PET-OMAD-S (machine-learned potential) run on chalcopyrite-type zinc tin phosphide, +3% isotropic strain within the (110) plane finished: energy relative to the unstrained structure = 17.18 meV per atom, ⟨σ∥⟩ (tension positive) = 4.004 GPa
r2SCAN meta-GGA run on Sc5Ag4Zn [No. 123], uniaxially strained by -3% along [110] (remark: doubtful) finished: energy relative to the unstrained structure = 4.873 meV per atom
PET-MAD-S 1.6 (machine-learned potential) run on Ruddlesden–Popper K2SrTa2O7, uniaxially strained by -2% along [110] finished: energy relative to the unstrained structure = 3.674 meV per atom, uniaxial normal stress (compression negative) = -4.097 GPa
bond-order (force field) run on wurtzite cadmium telluride, -0.8% isotropic strain within the (10-10) plane finished: energy relative to the unstrained structure = 0.869 meV per atom, ⟨σ∥⟩ (tension positive) = -0.509 GPa
SOGGA run on inverse perovskite Ti3InN, +1% isotropic strain within the (001) plane finished: energy relative to the unstrained structure = 0.374 meV per atom, ⟨σ∥⟩ (tension positive) = 1.106 GPa
r2SCAN+D3(BJ) run on gray antimony (Sb), +1.5% shear deformation between [11-20] and [0001] finished: energy relative to the unstrained structure = 0.699 meV per atom, shearing stress = 0.517 GPa
EAM (force field) run on Mo2Ag3Co3 [No. 38], uniaxial strain ∥ [010]: +3%, transverse dimensions constant finished: energy relative to the unstrained structure = 7.850 meV per atom, uniaxial normal stress (compression negative) = 5.363 GPa
PET-OMAD-S (machine-learned potential) run on TiNbMoAl2 [No. 2], uniaxial strain ∥ [001]: +2%, transverse dimensions constant finished: energy relative to the unstrained structure = 4.234 meV per atom, uniaxial normal stress (compression negative) = 4.208 GPa
PET-OMAD-S+D3(BJ) (machine-learned potential) run on scandium thiophosphate [No. 2], -0.75% isotropic strain within the (001) plane finished: energy relative to the unstrained structure = 0.686 meV per atom, ⟨σ∥⟩ (tension positive) = -0.738 GPa
EAM (force field) run on h-TiAl2, +0.75% isotropic strain within the (100) plane finished: energy relative to the unstrained structure = 0.314 meV per atom, ⟨σ∥⟩ (tension positive) = 0.334 GPa
MACE-MPA-0 (machine-learned potential) run on DyCuOSe [No. 129], -1.5% isotropic strain within the (100) plane finished: energy relative to the unstrained structure = 3.410 meV per atom, ⟨σ∥⟩ (tension positive) = -2.228 GPa
GFN1-xTB (tight binding) run on TaW7 [No. 12], uniaxially strained by +1.6% along [100] finished: energy relative to the unstrained structure = 6.288 meV per atom, uniaxial normal stress (compression negative) = 7.260 GPa
MACE-MPA-0+D3(BJ) (machine-learned potential) run on SnGe5Se12 [No. 5], uniaxially strained by +1% along [100] finished: energy relative to the unstrained structure = 0.309 meV per atom, uniaxial normal stress (compression negative) = 0.346 GPa
PET-OMat-S (machine-learned potential) run on Ta6NbWC4N4 [No. 42], uniaxial strain ∥ [010]: +2%, transverse dimensions constant finished: energy relative to the unstrained structure = 7.887 meV per atom, uniaxial normal stress (compression negative) = 11.10 GPa
DFT (PBEsol) run on In5Br4I [No. 12], +3.6% shear deformation between [001] and [010] finished: energy relative to the unstrained structure = 1.961 meV per atom, shearing stress = 0.519 GPa
MS2 run on rock-salt NbC [Fm-3m], +3.38% shear strain between [110] and [001] finished: energy relative to the unstrained structure = 6.823 meV per atom, shearing stress = 5.907 GPa